crystal & space group & case & theory & remark & result \\
\hline
gaseous Y(MeCp)3 & - & name: tris(methylcyclopentadienyl)yttrium & binary-encounter-Bethe (BEB) theory on G0W0 levels//ωB97X-D3(BJ) & not checked against measurements & total electron-impact ionization cross section at 50 eV 49.1 Å²; total electron-impact ionization cross section at 70 eV 51.1 Å²; total electron-impact ionization cross section at 100 eV 49.1 Å²; total electron-impact ionization cross section at 200 eV 38.3 Å²; total electron-impact ionization cross section at 500 eV 22.2 Å²; total electron-impact ionization cross section at 1000 eV 13.4 Å² \\
BN & F-43m & Si on B's site next to interstitial H, charge +1, spin 1/2, about C3v symmetry, nucleus: Si with 1 H at 1.63 Å and 4 N at 1.70 Å, part of the defect, 1.63 Å from the atom with the most spin & DD-PBE0 on HSE06 geometries & this charge is never the stable one; the isotropic part lacks core polarization & isotropic ²⁹Si hyperfine coupling a 18.5 MHz; axial ²⁹Si hyperfine coupling b (A∥ = a + 2b) -8.24 MHz \\
stibnite S3Sb2 & - & substitutional strontium on the antimony site (Sr(Sb)), on the 4c site with 6 S neighbours at a mean 2.84 Å & DD-RSH-CAM & this method missed its lab check & highest stable charge 1 e; lowest stable charge -1 e \\
reaction H2* + Cl* → HCl* + H* on Al-terminated Al3Ta(110) precovered with 8.6 Cl per nm² & - & 1.4 nm² cell & rev-vdW-DF2 & the layer has a lower arrangement that the search missed; the surface itself rearranges; may include a further rebuilding of the surface & H-H distance in the transition state (breaking bond) 1.26 Å; H-Cl distance in the transition state (forming bond) 1.42 Å; magnitude of the transition state's imaginary frequency (rigid slab) 475 cm-1; net Bader charge on the adsorbate in the transition state -0.89 e; zero-point correction to the forward barrier 0.04 eV \\